{"formula": "wurtzite gallium mononitride", "case": "B_Ga-N_i", "xc": "HSE06", "(0/1−) level relative to the valence band maximum [eV]": 2.48, "(0/1−) level's depth below the conduction band minimum [eV]": 0.71}
{"formula": "BiSiTe3", "sg": "P-31m, no. 162", "case": "point defect Br_Te, at the allowed chemical potentials that minimize its formation energy", "xc": "r2SCAN+rVV10 with HSE06 band edges", "defect formation energy with E_F halfway between the VBM and CBM [eV]": 0.72}
{"formula": "BaZn2(PO4)2", "sg": "P21/c, no. 14", "case": "point defect Li_Zn, Wyckoff 4e, x = 0.43, y = 0.07, z = 0.71", "xc": "r2SCAN with HSE06 band edges", "remark": "further charges may be stable", "N_unpaired (q = 0)": 1, "N_unpaired (q = -1)": 0.00}
{"formula": "ZnNiP4O12", "sg": "C2/c, no. 15", "case": "(11-1) face, outermost layer O (out of PO), subsurface P, O, O (out of ZnO), a half-occupied layer of O and 2 O, from the bulk band edges", "xc": "HSE06", "IP [eV]": 10.36}
{"formula": "In0.5Dy0.5TaO4", "sg": "P2/c", "case": "random alloy", "xc": "r2SCAN", "avg. NN spacing (In–O) [angstrom]": 2.18, "avg. NN spacing (Dy–O) [angstrom]": 2.28}
{"formula": "Cs2PdH4", "sg": "P42/mnm, no. 136", "case": "(201) face, outermost layer H, subsurface a half-occupied layer of Cs, H and Pd, from the bulk band edges", "xc": "r2SCAN+rVV10", "electron affinity [eV]": 1.27}
{"formula": "CsTbZnSe3", "sg": "Cmcm, no. 63", "case": "point defect v_Se, 8f position, fractional coordinates 0, 0.38, 0.56, synthesis conditions most favouring the defect", "xc": "r2SCAN+rVV10 with HSE06 band edges", "remark": "further charges may be stable", "defect formation energy with E_F halfway between the VBM and CBM [eV]": 1.63}
{"formula": "InGa2N3", "sg": "Cmc21, no. 36", "case": "point defect Ga_i", "xc": "r2SCAN with HSE06 band edges", "N_unpaired (q = +3)": 0.00, "N_unpaired (q = +2)": 1, "N_unpaired (q = +1)": 0.00}
{"formula": "MgSn2O5", "sg": "Cmcm, no. 63", "case": "point defect F_O, 8f position, fractional coordinates 0, 0.05, 0.12, synthesis conditions most favouring the defect", "xc": "r2SCAN with HSE06 band edges", "defect formation energy ΔH_D,q (q = +1, E_F = E_V) [eV]": -2.45, "defect formation energy ΔH_D,q (q = 0, E_F = E_V) [eV]": 1.10}
{"formula": "LiGeBO4", "sg": "I-4, no. 82", "case": "point defect v_Li, at the allowed chemical potentials that minimize its formation energy", "xc": "r2SCAN with HSE06 band edges", "remark": "further charges may be stable", "defect formation energy with E_F halfway between the VBM and CBM [eV]": 0.78}
{"formula": "BaGaAlSe4", "sg": "P4/nbm, no. 125", "case": "(110) face, outermost layer a half-occupied layer of Ba, subsurface Se, from the bulk band edges", "xc": "r2SCAN+rVV10", "IP [eV]": 4.25}
{"formula": "CuMn3Br8", "sg": "C2/m, no. 12", "xc": "r2SCAN+U+rVV10", "geometric thickness of one layer (without vdW radii) [angstrom]": 3.08, "layer strain upon isolation from the bulk [%]": 0.0, "layer-to-layer distance in the crystal [angstrom]": 6.22, "closest atomic contact between neighboring layers [angstrom]": 3.82}
{"formula": "FeSeS", "sg": "Pmn21, no. 31", "case": "(010) face, outermost layer Se, subsurface Fe", "xc": "r2SCAN", "surface LUMO depth below the bulk conduction band minimum [eV]": 0.83, "mean of the two principal surface stresses (tension positive) [N/m]": 1.6}
{"formula": "paracelsian-type SrGa2Si2O8", "case": "point defect Er_Sr, at the allowed chemical potentials that minimize its formation energy", "xc": "r2SCAN with HSE06 band edges", "defect formation energy with E_F halfway between the VBM and CBM [eV]": 0.57}
{"formula": "Y6FeSi2S14", "sg": "P3", "case": "(10-10) surface, ending in S over S and Y", "xc": "r2SCAN", "mean specific surface energy [J m-2]": 0.67, "average tensile surface stress (τ_11 + τ_22)/2 [N/m]": 1.1}
{"formula": "Ba2Cu2ThS5", "sg": "C2/m, no. 12", "case": "(001) face, outermost layer S, subsurface Th, from the bulk band edges", "xc": "HSE06", "IP [eV]": 4.97}
{"formula": "Mg5Pd2", "sg": "P63/mmc, no. 194", "case": "Ge in dilute solid solution", "xc": "r2SCAN", "remark": "it replaces Pd; with a chemical potential of -1.46 eV for the replaced atom", "dissolution energy from the elemental solute [eV]": -0.83}
{"formula": "delafossite CuRhO2", "sg": "R-3m", "case": "O vacancy, in the growth that favours it most", "xc": "r2SCAN with HSE06 band edges", "remark": "further charges may be stable", "defect formation energy ΔH_D,q (q = +2, E_F = E_V) [eV]": 2.28, "defect formation energy ΔH_D,q (q = +1, E_F = E_V) [eV]": 1.76, "defect formation energy ΔH_D,q (q = 0, E_F = E_V) [eV]": 1.52, "defect formation energy ΔH_D,q (q = -1, E_F = E_V) [eV]": 3.41}
{"formula": "rhombohedral silver antimony ditelluride", "case": "(10-11) face, outermost layer a half-occupied layer of Ag, subsurface Te", "xc": "r2SCAN+rVV10", "E_surf [J m-2]": 0.48}
{"formula": "low quartz (silicon(IV) oxide)", "case": "Zr_Si-F_i", "xc": "HSE06", "remark": "Zr_Si–F_i can rearrange into a lower defect", "total magnetisation (charge state 0) [μB]": 1, "total magnetisation (charge state -1) [μB]": 0}
{"formula": "LiNbO3-type magnesium titanium trioxide", "case": "point defect Mg_Ti, at the allowed chemical potentials that minimize its formation energy", "xc": "r2SCAN with HSE06 band edges", "defect formation energy ΔH_D,q (q = +1, E_F = E_V) [eV]": 2.94, "defect formation energy ΔH_D,q (q = -1, E_F = E_V) [eV]": 4.58, "defect formation energy ΔH_D,q (q = -2, E_F = E_V) [eV]": 6.06}
{"formula": "3R-AgScO2", "case": "point defect H_i", "xc": "HSE06", "(1+/1−) level relative to the valence band maximum [eV]": 2.56, "(1+/1−) level's depth below the conduction band minimum [eV]": 0.96}
{"formula": "SrCaZnSbAs", "sg": "Cmc21, no. 36", "case": "(100) face, outermost layer SrCaZnSbAs, subsurface SrCaZnSbAs", "xc": "r2SCAN+rVV10", "E_surf [J m-2]": 0.93}
{"formula": "YCuZnAs2", "sg": "P3m1, no. 156", "case": "(10-12) face, outermost layer As, subsurface YCu, from the bulk band edges", "xc": "HSE06", "IP [eV]": 4.08}
{"formula": "B20 cobalt monosilicide", "sg": "P213, no. 198", "case": "Ni in dilute solid solution", "xc": "r2SCAN", "remark": "it replaces Co; with a chemical potential of -0.71 eV for the replaced atom", "dissolution energy from the elemental solute [eV]": -0.81}
{"formula": "Ba2Sn", "sg": "Fm-3m, no. 225", "case": "migration of the Ba interstitial, ion charge: 2, path: the easiest", "xc": "r2SCAN on a learned potential's paths", "barrier height for migration [eV]": 0.39}
{"formula": "KCuZrS3", "sg": "Cmcm, no. 63", "case": "point defect v_Cu, at the allowed chemical potentials that minimize its formation energy", "xc": "r2SCAN with HSE06 band edges", "defect formation energy with E_F halfway between the VBM and CBM [eV]": -0.03}
{"formula": "double perovskite Ba2MgWO6", "sg": "Fm-3m", "case": "F on O's site, in the growth that favours it most", "xc": "r2SCAN with HSE06 band edges", "remark": "further charges may be stable", "defect formation energy ΔH_D,q (q = +1, E_F = E_V) [eV]": -2.75, "defect formation energy ΔH_D,q (q = 0, E_F = E_V) [eV]": 0.63}
{"formula": "zinc-blende InP", "sg": "F-43m", "case": "Sn on In's site, in the growth that favours it most", "xc": "r2SCAN+rVV10 with HSE06 band edges", "remark": "further charges may be stable", "defect formation energy ΔH_D,q (q = +1, E_F = E_V) [eV]": -0.77, "defect formation energy ΔH_D,q (q = 0, E_F = E_V) [eV]": 0.64}
{"formula": "Sc3MgRu2", "sg": "P4/mmm, no. 123", "case": "point defect v_Ru[0], at the Ru-rich extreme", "xc": "r2SCAN", "defect formation energy [eV]": 1.86}
{"formula": "LaRh2Ge2", "sg": "I4/mmm, no. 139", "case": "(101) face, outermost layer Rh, subsurface Ge", "xc": "r2SCAN", "work function φ [eV]": 4.85}
{"formula": "B-diniobium pentoxide", "case": "(100) face, outermost layer O, subsurface Nb, from the bulk band edges", "xc": "r2SCAN", "electron affinity [eV]": 4.87, "lab value": "Nb2O5 (phase not stated): electron affinity 4.25 eV"}